crystal; space group; functional; result
NbNaKOF5; P4/nmm; r2SCAN+SOC; "valence spin splitting 0.00 meV; valence spin splitting coefficient α 0.00 eV Å; conduction spin splitting 0.00 meV; conduction spin splitting coefficient α 0.00 eV Å"
TlZrPS5; P-1; r2SCAN+SOC; "valence spin splitting 0.00 meV; valence spin splitting coefficient α 0.00 eV Å; conduction spin splitting 0.00 meV; conduction spin splitting coefficient α 0.00 eV Å"
AsOF; Pna2_1; r2SCAN+SOC; "valence spin splitting 0.00 meV; conduction spin splitting 6 meV"
BaSbSe2F; P-1; r2SCAN+SOC; "valence spin splitting 0.00 meV; valence spin splitting coefficient α 0.00 eV Å; conduction spin splitting 0.00 meV; conduction spin splitting coefficient α 0.00 eV Å"
monoclinic YNa3Cl6; -; r2SCAN+SOC; "valence spin splitting 0.00 meV; valence spin splitting coefficient α 0.00 eV Å; conduction spin splitting 0.00 meV; conduction spin splitting coefficient α 0.00 eV Å"
C11H4O3S2; P21; r2SCAN+SOC; "valence spin splitting 0.00 meV; conduction spin splitting 0.00 meV"
GaCsSbH; P3m1; r2SCAN+SOC; "valence spin splitting 0.00 meV; conduction spin splitting 6 meV; conduction spin splitting coefficient α 0.64 eV Å"
Nb2ThSrO8; I-4; r2SCAN+SOC; "valence spin splitting 95 meV; conduction spin splitting 0.00 meV"